According to HISS+SOC, tetragonal NaCuC2 in P4/mmm has a computed band gap of 2.54 eV.
According to DFT-r2SCAN, BiSbGeO5 in Cm (+2.4% uniaxial strain along [001], other dimensions held) (remark: without LO-TO splitting) has a highest phonon wavenumber at q = 0 (without LO–TO splitting) of 894 cm^-1.
At the DFT-PBEsol level, hexagonal MgSn in P-6m2 shows a density of states within about 0.2 eV of the Fermi energy of 0.455 states/eV per atom, a directionally averaged bare plasma frequency of 9.578 eV, an in-plane Drude plasma frequency of 9.877 eV, an unscreened plasma frequency along c of 8.951 eV, a product of resistivity and electron mean free path, averaged over directions of 7.441 10⁻¹⁶ Ω m² and a basal-plane ρλ of 7.176 10⁻¹⁶ Ω m².
At the DFT-HSE06 level, monoclinic AgS2 in Cc shows a computed band gap of 2.50 eV.
At the DFT-r2SCAN level, rhombohedral Sn2Ge5Pb in R3m shows a formation enthalpy of 0.15 eV per atom.
According to SG4, orthorhombic Mg2GeZnO4 in Pmm2 has a computed band gap of 1.14 eV.
According to GFN1-xTB (tight binding), rhombohedral ordered Sn0.125Si0.875 in R3 (under biaxial strain of +3% in the (0001) plane) has a strain energy per atom of 16.15 meV/atom and a ⟨σ_∥⟩ (tension positive) of 4.066 GPa.
According to MACE-MPA-0 (machine-learned potential), La5YAu4Cd2 in I4mm has a lowest optical phonon frequency at Γ (imaginary shown as negative) of 12.60 cm^-1.
According to DFT (LDA), orthorhombic TiNbRh4Al2 in Pmm2 (remark: doubtful: it includes the strain energy of another functional's geometry) has a formation enthalpy of -0.61 eV per atom.
At the rev-vdW-DF2+SOC level, cubic Ba2IrNiO6 in Fm-3m shows a density of states within about 0.4 eV of the Fermi energy of 0.487 states/eV per atom, a highest spin moment of any atom of 1.592 μ_B and a largest single-atom μ_orb (magnitude) of 0.108 μ_B.
At the DFT-r2SCAN level, rhombohedral Ru2AlCu in R-3m (using the Ru2NiCu cell parameters) shows a computed band gap of 0.00 eV.
According to DFT-HSE06, tetragonal Zn2SnGeN4 in I-4 (uniaxial ε_[001] = +1%, ε_⊥ = 0) has a computed band gap of 1.96 eV.
According to HSEsol, MgSc2HfO6 in R-3 (remark: doubtful) has an electron band mass of 2.61 m_0.
According to DFT-HSE06, Ta8ZrNb in P-1 has an average volume per atom of 18.5 Å³ per atom.
According to RS-DDH, rhombohedral BaTiO3 (+3% biaxial (10-10) strain at constant perpendicular cell length) has a computed band gap of 4.37 eV. Experiment gives BaTiO3 (P4mm) a band gap of 3.3 eV (n-type).
According to AM05, tetragonal MgLa2YN in P4/mmm (using the MgLa2InN cell parameters) has a density of states within about 0.2 eV of the Fermi energy of 1.089 states/eV per atom.